- monoclinic V<sub>4</sub>Ta<sub>2</sub>C<sub>3</sub>P<sub>3</sub> [#15]: r2SCAN 5d orbital population per Ta atom (occupied states) 4.0, 3d orbital population per V atom (occupied states) 3.9, occupied V 3d band centre relative to E<sub>F</sub> -3.08 eV, 2p orbital population per C atom (occupied states) 3.3, occupied C 2p band centre relative to E<sub>F</sub> -4.83 eV, 3p orbital population per P atom (occupied states) 3.7
- orthorhombic Ni₅HoGe₃ [Pnma, #62]: r2SCAN Drude plasma frequency 2.69 eV, rms electron group velocity at E<sub>F</sub> 2.98 ×10⁵ m/s, resistivity–mean free path product (ρλ) 21.5 ×10⁻¹⁶ Ω m², plasma frequency along the direction where it is lowest 1.92 eV, maximum plasma frequency 3.63 eV, resistivity–mean free path product along the best axis 12.3 ×10⁻¹⁶ Ω m²
- tetragonal SnBaCs<sub>2</sub>O<sub>4</sub> [#82]: r2SCAN+rVV10 principal EFG component V<sub>zz</sub> at the O site 8.23 ×10²¹ V/m², oxygen electric field gradient (EFG) asymmetry parameter 0.42, unsigned quadrupole coupling constant (QCC) of O 5.09 MHz, highest O NQR frequency 1.48 MHz
- Mg4In3Ga3 [I-43d]: r2SCAN ε<sub>1</sub> at 633 nm -37, optical dielectric constant (imaginary part, 633 nm) 33